Computed values

1. ZrHf (P-6m2, #187), neutral Hf_{Zr} defect, 36-atom host supercell, Hf-rich regime: optB88-vdW (remark: doubtful: it includes the strain energy of another functional's geometry) energy of formation -0.07 eV
2. trigonal Te, neutral H_{i} defect, relative to the pure elements, supercell of 27 atoms: rev-vdW-DF2 (remark: doubtful: it includes the strain energy of another functional's geometry) energy of formation 0.95 eV
3. Mo2SSe3 (P3m1), neutral Se vacancy (site 3 of 3), 24-atom cell, from the pure elements: rVV10 (remark: doubtful: it includes the strain energy of another functional's geometry) energy of formation 2.31 eV
4. AlIn2ScO6 (R3, #146), neutral V_{In} defect (site 1 of 2), relative to the pure elements, supercell of 40 atoms: r2SCAN (remark: doubtful: it includes the strain energy of another functional's geometry) energy of formation 8.62 eV
5. Ta2Si (Fm-3m, #225), neutral V_{Ta} defect, 24-atom host supercell, Si-rich regime: PET-OMAD-S (machine-learned potential) energy of formation 1.46 eV
6. SiGe (Imm2, #44), neutral V_{Ge} defect, strained biaxially by -1% in the (001) plane, i.e. {100} in the tetragonal setting, cell of 32 atoms, silicon-rich: LDA energy of formation 3.36 eV
7. Ti3NbSi4 (Pmmm, #47), neutral V_{Si} defect (site 2 of 2), relative to the pure elements, supercell of 32 atoms: PBE (remark: doubtful: it includes the strain energy of another functional's geometry) energy of formation 1.90 eV
8. TiZrN2 (R-3m, #166), neutral N_{i} defect, relative to the pure elements, supercell of 28 atoms: optB88-vdW (remark: doubtful: it includes the strain energy of another functional's geometry) energy of formation 4.16 eV
9. PbCdSSe (R3m), neutral Se vacancy, 28-atom cell, from the pure elements: LDA energy of formation 2.14 eV
10. ZrHf3S8 (C2/m, #12), neutral V_{Hf} defect (site 2 of 2), relative to the pure elements, supercell of 24 atoms: PBE (remark: doubtful: it includes the strain energy of another functional's geometry) energy of formation 9.01 eV
11. AlBNP (P3m1, #156), neutral V_{N} defect, biaxially strained by -1% in the (0001) plane (ordered-cell indices), supercell of 36 atoms, chemical potentials of the pure elements: MACE-MPA-0 (machine-learned potential) energy of formation 3.51 eV
12. Mg3CaH8 (Immm, #71), neutral V_{Mg} defect (site 1 of 2), relative to the pure elements, supercell of 24 atoms: PBE (remark: doubtful: it includes the strain energy of another functional's geometry) energy of formation 5.00 eV
13. B20 CoSi, neutral B_{i} defect, 32-atom host supercell, Co-rich regime: PBEsol energy of formation 3.20 eV
14. Al2PAs (R3m), neutral Al-on-As antisite, under +1.2% of biaxial strain in the (0001) plane ({111} on the underlying cubic axes), 28-atom cell, from the pure elements: LDA (remark: doubtful: it includes the strain energy of another functional's geometry) energy of formation 3.95 eV
15. TaGaC2 (R3m, #160), neutral V_{Ta} defect, relative to the pure elements, supercell of 28 atoms: rSCAN (remark: doubtful: it includes the strain energy of another functional's geometry) energy of formation 8.97 eV
16. TiP-type ZrAs, neutral H_{i} defect, 32-atom host supercell, Zr-rich regime: LDA (remark: doubtful: it includes the strain energy of another functional's geometry) energy of formation 0.31 eV
17. Si5C (I-4m2, #119), neutral V_{Si} defect (site 2 of 3), 54-atom host supercell, Si-rich regime: PET-OMat-S (machine-learned potential) energy of formation 1.49 eV
18. SnGe3SSe3 (Pm), neutral Se vacancy (site 3 of 3), 32-atom cell, from the pure elements: LDA (remark: doubtful: it includes the strain energy of another functional's geometry) energy of formation 2.68 eV
19. Ga5InP6 (Cm, #8), neutral V_{Ga} defect (site 3 of 3), relative to the pure elements, supercell of 36 atoms: r2SCAN (remark: doubtful: it includes the strain energy of another functional's geometry) energy of formation 4.84 eV
20. Ga3InSe4 (P3m1, #156), neutral V_{Ga} defect (site 3 of 3), relative to the pure elements, supercell of 32 atoms: PBE+D3(BJ) (remark: doubtful) energy of formation 2.47 eV
21. H4CdZnO4 (P2/m, #10), neutral V_{O} defect (1-fold site), relative to the pure elements, supercell of 30 atoms: r²SCAN+D3(BJ) energy of formation 3.52 eV
22. Pb2SSe (R-3m, #166), neutral S_{i} defect, relative to the pure elements, supercell of 28 atoms: PET-OMAD-S (machine-learned potential) energy of formation 1.15 eV
23. Al3AuLa (I4mm, #107), neutral N_{i} defect, relative to the pure elements, supercell of 25 atoms: PBE (remark: doubtful: it includes the strain energy of another functional's geometry) energy of formation -0.72 eV
24. Ge3Si3N8 (R3), neutral N vacancy (next to 1 Ge and 2 Si), 28-atom cell, from the pure elements: r2SCAN (remark: doubtful) energy of formation 4.49 eV
25. W3NbS4Se4 (P3m1, #156), neutral V_{Se} defect (site 3 of 4), relative to the pure elements, supercell of 36 atoms: LDA (remark: doubtful: it includes the strain energy of another functional's geometry) energy of formation 3.30 eV
26. Zn2SSe (P-4m2), neutral S vacancy, 32-atom cell, from the pure elements: PBEsol energy of formation 3.73 eV
27. CuSrP (P63/mmc, #194), neutral V_{Sr} defect, relative to the pure elements, supercell of 24 atoms: PET-OMAD-S (machine-learned potential) energy of formation 3.68 eV
28. Zn2Hg3CdTe6 (P1, #1), neutral Hg_{Zn} defect (site 2 of 2), relative to the pure elements, supercell of 24 atoms: PBEsol energy of formation 0.48 eV
29. Al3Ga3As5Sb (P3m1, #156), neutral V_{Ga} defect (next to 3 As and 1 Sb), relative to the pure elements, supercell of 48 atoms: PBEsol (remark: doubtful) energy of formation 2.41 eV
30. dhcp Al, neutral V_{Al} defect (site 2 of 2), relative to the pure elements, supercell of 36 atoms: AM05 (remark: doubtful: it includes the strain energy of another functional's geometry) energy of formation 1.00 eV
31. Ti3TaSi4 (Pmmm, #47), neutral V_{Si} defect (site 2 of 2), relative to the pure elements, supercell of 32 atoms: PBE energy of formation 2.00 eV
32. CuSe2 (Pnnm), neutral Cu vacancy, 24-atom cell, Se-rich: PBEsol energy of formation 0.39 eV